DFT results

| Compound | Space group | Case | Functional | Remark | Result |
|---|---|---|---|---|---|
| zinc-blende AlP | F-43m | As on Al's site, charge +2 | PBEsol | - | As self-force constant (same in all directions) 12.4 eV/Å² |
| benzaldehyde adsorbed on α-cristobalite SiO2(101) with 2.4 OSiMe3 and 2.4 OH per nm² | - | molecular adsorption, coverage 0.61 nm⁻² | ωB97M-V//r2SCAN+rVV10 | not checked against measurements; distant slab atoms move, so it may depend on the cell's size; one of several forms of this termination; at best metastable, as a reacted form is lower in r2SCAN+rVV10 | adsorption energy (negative if bound) -0.84 eV |
| the reaction cyclo[C(C(C)(CH3))CHCHC(CH3)CHCH]* → cyclo[C(C(C)(CH3))CHCHC(CH2)CHCH]* + H* on Ru(0001) | - | - | RPBE//rev-vdW-DF2 | not checked against measurements | ΔE_r (each adsorbed species calculated separately) -0.12 eV |
| tetragonal pentamolybdenum trisilicide | I4/mcm, no. 140 | off-center substitutional N at the Mo site, 4b sublattice of Mo | PBEsol + defect scattering theory | not checked against measurements | isotropic average of the dilute-limit defect resistivity per at.% 47.9 μΩ cm per at.% |